Simulation summary

Task: estimate the r2SCAN result for Rb3BiSb2O6 in P-3m1.
Answer: electrons per atom (filled shells, Sb 5s) 1.3, band centre from the valence band top (filled shells, Sb 5s) -6.91 eV, electrons per atom (filled shells, Sb 5p) 1.8, band centre from the valence band top (filled shells, Sb 5p) -3.70 eV, electrons per atom (filled shells, O 2p) 5.1 and band centre from the valence band top (filled shells, O 2p) -2.80 eV

Task: estimate the r²SCAN+rVV10 result for orthorhombic Ba4PbBr10 in Immm.
Answer: electrons per atom (filled shells, Ba 5p) 6.0, band centre from the valence band top (filled shells, Ba 5p) -11.17 eV, electrons per atom (filled shells, Pb 6s) 2.0, band centre from the valence band top (filled shells, Pb 6s) -6.32 eV, electrons per atom (filled shells, Pb 6p) 1.3 and electrons per atom (filled shells, Br 4p) 5.7